Computed values

formula & case & method & remark & result \\
\hline
clean distorted cubic TaN(100) surface with an adsorbed Mg_5 cluster & lowest-energy structure lying parallel to the surface & GGA-PBEsol & a soft, vacancy-free slab, unlike the real crystal & min. d(Mg–Mg), intracluster 3.03 Å; shortest bond length to surface N 2.15 Å; net spin magnetisation of the cluster by Hirshfeld partitioning 0.0 μ_B; cluster–substrate binding energy excluding the relaxation of the detached cluster (positive = bound) 7.37 eV \\
one H2 molecule on free-standing monolayer 1H-WSe2 with one Se vacancy in the upper face & in its physisorption well on the upper side & HSE06-D3(BJ) on r2SCAN+rVV10 geometries & the molecule can also react with the sheet & theoretical Γ-point band gap (80-atom sheet supercell) 1.74 eV \\
sapphire (alumina) & Y_{Al} center, charge q = 0, n_def = 1×10²⁰ cm⁻³ & HSE06 (partly with r2SCAN force constants) + T-matrix and Boltzmann transport & the same calculation in r2SCAN missed its lab check & κL (⊥ c, 300 K) 26.9 W/(m K); phonon thermal conductivity parallel to the c-axis at T = 300 K 27.1 W/(m K) \\
gaseous Cp⁺ & triplet, cation of: cyclopentadienyl radical & ωB97X-D3(BJ) & - & distance between bonded carbon and hydrogen atoms 1.082 Å; r(C–C) 1.419 Å \\
Si-O bond breaking by HF(aq) in SiO2 modeled as a Si(OH)F2-OSi(OH)3 cluster & 3 extra explicit H2O, [etchant] = 1 M, associative pathway & ωB97M-V/SMD//B3LYP-D4 & this method missed its lab check & electronic energy change on forming the reactant complex from the isolated reactants -48.8 kJ mol⁻¹; ΔE‡_el (separated reactants → TS1, Si-F bond formation) -34.0 kJ mol⁻¹; electronic energy of formation of the first intermediate (adduct) from the isolated reactants -68.6 kJ mol⁻¹; electronic energy of the second saddle point (H transfer) relative to the separated-reactant asymptote -40.4 kJ mol⁻¹; electronic energy ΔE of intermediate 2 (adduct) referenced to the free reactants -49.3 kJ mol⁻¹; ΔE(TS3, Si–O cleavage) relative to isolated reactants -44.4 kJ mol⁻¹ \\
amorphous indium gallium zinc oxide with an atomic ratio of In:Ga:Zn = 4:1:1 & Ga atom (bonded to 4 O; 2.37 Å from the defect) at an O vacancy holding two H (charge +2; as one H on metal and a hydroxyl; the missing O was bonded to 2 In, 1 Ga and 1 Zn; nearest metals In at 1.6 Å, Ga at 2.4 Å, In at 2.5 Å, Zn at 2.8 Å and In at 3.7 Å) & r²SCAN & not checked against measurements; a learned potential made the glass; without the cell's charged background, about 0.2 eV higher per unit of positive charge; with the core hole its sign may differ & Ga 1s BE shift (initial state only) vs. mean Ga BE of the defect-free film 0.17 eV; initial-state contribution to the Ga 1s binding energy shift, referenced to the same atom with no defect present 0.36 eV \\
polar orthorhombic Hf0.5Zr0.5O2 (space group 29) with cation-site Lu at 6.25% and compensating O vacancies on 1.56% of the O sublattice & zero stress, single Hf15Zr15Lu2O63 SQS cell, homogeneous polarization switching with polar and spacer layers interchanged & r2SCAN+rVV10 & - & mean displacement of the anion sublattice relative to the cation sublattice 0.537 Å; path-averaged dynamical charge of the anion -1.96 e \\
F⁻-assisted hydrolysis of the Si–N bond in the silicon nitride cluster model Si(OH)3-NH2 in aqueous solution & 3 extra explicit H2O, [etchant] = 1 M, associative pathway & PBE0-D3(BJ)/SMD//B3LYP-D4 & this method missed its lab check; the change with temperature is unreliable; a lower path may exist; ωB97M-V's Si-N barriers are far below those from measured etch rates & log10 k (Eyring, per bond, k in s⁻¹, 80 °C, 1 M etchant) 2.9 \\
bare NiSi(010), in the setting Pnma, whose b is the shortest axis & C atom (bonded to O and W, and to Si of the surface) of intact adsorbed W(CO)6, coverage 0.89 per nm² & r2SCAN ΔSCF on r2SCAN+rVV10 geometries & its lab check passed, but had no case like this; the thin slab distorts; the surface is metastable, as it has a lower form; a bond of the surface opens & Fermi-referenced C 1s XPS binding energy calibrated to a single measured peak 284.32 eV \\
one Ga atom on free-standing pristine monolayer InSe & where it lands & r2SCAN+rVV10 & this method missed its lab check & distance from the sheet's mid-plane 4.44 Å \\
Mg-doped layered hexagonal ZnO (66.7% of cation sites, layers held flat) & Mg32Zn16O48 SQS supercell, one configuration, coherent with wurtzite (0001) at 0% biaxial strain & HSE06 on r2SCAN+rVV10 geometries & not checked against measurements & relative energy with respect to the wurtzite film 169.7 meV per formula unit \\
amorphous indium gallium zinc oxide with an atomic ratio of In:Ga:Zn = 5:1:6 & O atom (bonded to 2 In, 1 Ga and 1 Zn; 3.46 Å from the defect) at an O vacancy (charge 0; the missing O was bonded to 3 In; nearest metals In at 1.3 Å, In at 2.2 Å, In at 3.0 Å, Zn at 3.3 Å and In at 3.3 Å) & r²SCAN & not checked against measurements; a learned potential made the glass; includes a lasting rearrangement of the glass; with the core hole its sign may differ & O 1s BE shift (initial state only) vs. mean O BE of the defect-free film 0.41 eV; initial-state contribution to the O 1s binding energy shift, referenced to the same atom with no defect present 0.04 eV \\